Calculated properties

| compound | space group | system | theory | surface formation energy [J/m²] |
|---|---|---|---|---|
| Hf2Ta6MoSn3 | Cccm | (101) surface | DFT-r2SCAN | 1.85 |